Simulation summary

Task: estimate the r²SCAN+rVV10 result for the band of the bend of SiH bonded to three Si (10 modes per cell) at the reacting site before the step Si-H* + SiMe3(NMe2) → Si-SiMe3* + HNMe2 on H-passivated Si(111) surface with one H bonded to each top-layer Si (slab model with a cell area of 1.2 nm²).
Answer: harmonic wave number of the lowest-energy mode in the band 620 1/cm and maximum harmonic wavenumber among the band's modes 637 1/cm

Task: estimate the r²SCAN+rVV10 result for the band of the Si-C stretch of CH2 bonded to C and Si (mixed with the skeletal bend at Si bonded to C, two Cl and N; 2 modes per cell) at the reacting site after the step N-H* + Si(nPr)Cl3 → N-Si(nPr)Cl2* + HCl on β-Si3N4(0001) with surface densities of 6.0 nm⁻² for NH2 and 6.0 nm⁻² for NH (slab model with a cell area of 1.5 nm²) (remark: such values missed their lab check in r2SCAN+rVV10; the product may have lower forms).
Answer: harmonic wave number of the lowest-energy mode in the band 736 1/cm and maximum harmonic wavenumber among the band's modes 767 1/cm